Computed values

Calculations on InAu₂Si₃ (P4̄m2) with r2SCAN meta-GGA yield a V/N of 20 Å³ per atom.
Calculations on In₂BSb₃ (I4̄m2) with DFT-LDA yield a N(E) within ~0.2 eV of EF of 0.133 states/eV per atom.
With MACE-MPA-0 (machine-learned potential), we obtain for V₇Ge (Pm3̄) a formation energy per atom of -0.2 eV/atom.
Calculations on SnCd₂SiAsSb₃ (P1) with PET-OMat-S (machine-learned potential) yield an arithmetic mean of the Voigt and Reuss shear moduli of 19.63 GPa, an aggregate Young's modulus Y (VRH) of 50.82 GPa, a frequency of the highest optical mode at Γ in the computed cell of 326.2 cm^-1, a ΔE_mix vs. C2 Cd₂Sn₂AsSb₃ and C2 Cd₂Si₂AsSb₃ of 1.984 meV per atom, a Poisson's ratio from the Hill-averaged bulk and shear moduli of 0.294 and a polycrystalline longitudinal sound velocity of 3.579 km s⁻¹.
Calculations on Cd2Pb2SnS5 (R3m) with HISS (remark: doubtful) yield an electron band mass of 0.23 m0.
Calculations on Bi₃SbS₃Te₃ (Pm) with r2SCAN+D3(BJ)-ATM yield a formation energy per atom of -0.3 eV/atom.
With DFT (PBEsol), we obtain for Sc₂Ba₂O₅ (C2/m) a bulk modulus B of 86 GPa.
Calculations on AlGa₃Sb₃As (Pm) with MACE-MPA-0 (machine-learned potential) yield an arithmetic mean of the Voigt and Reuss shear moduli of 26.31 GPa, an aggregate Young's modulus Y (VRH) of 67.35 GPa, a frequency of the highest optical mode at Γ in the computed cell of 304.8 cm^-1, a ΔE_mix vs. Amm2 Ga₃AlSb₄ and Amm2 Ga₃AlAs₄ of 21.65 meV per atom, a Poisson's ratio from the Hill-averaged bulk and shear moduli of 0.280 and an empirically estimated Vickers hardness of 3.973 GPa.